DFT results

PET-OMat-S (machine-learned potential) run on ErPdAs2 (P4/nmm), constrained to the UPdAs2 lattice finished: bulk modulus = 101 GPa
SevenNet-0 (machine-learned potential) run on CaRhCoSnSi (Imm2) finished: bulk modulus = 88 GPa